compound	symmetry	case	theory	remark	result
TaSbO5	Pm	Sn substituting for Sb, 1 in 4	DFT (PBE)	doubtful	net spin moment of the cell 0.249 μB; largest spin moment on one atom 0.031 μB
CsHgF3	P4/mmm, #123	neutral mercury vacancy (VHg), 30-atom simulation cell, -1.2% equibiaxial strain parallel to (001)	DFT (PBEsol)	doubtful	net spin moment of the cell 0.406 μB; largest spin moment on one atom 0.038 μB
ZnCr2O4	I41/amd	neutral O vacancy, 28-atom cell	r2SCAN meta-GGA	-	net spin moment of the cell 0.000 μB; largest spin moment on one atom 2.443 μB
ordered W0.5Mo0.5SeS	P3m1, #156	bromine-for-sulfur substitution (BrS) (site 2 of 4), site fraction 1/12	r2SCAN+rVV10	doubtful	net spin moment of the cell 0.372 μB; largest spin moment on one atom 0.071 μB
MgAlInTiN4	P3m1	neutral Mg vacancy, 32-atom cell	DFT (PBEsol)	doubtful: the moment doesn't fit the electron count, so bands are partly filled on this k-mesh	net spin moment of the cell 1.416 μB; largest spin moment on one atom 0.284 μB
Ga6AsN5	P31m, #157	lead-for-gallium substitution (PbGa) (site 2 of 3), site fraction 1/18	DFT (PBE)	doubtful	net spin moment of the cell 0.926 μB
nickel	-	substitutional indium impurity (InNi), In doping level: 12.5%	revTPSS	doubtful	net spin moment of the cell 2.933 μB
Mg4AsBr3Cl2	P31m	Te substituting for Br, 1 in 9	DFT (PBEsol)	-	net spin moment of the cell 0.997 μB; largest spin moment on one atom 0.280 μB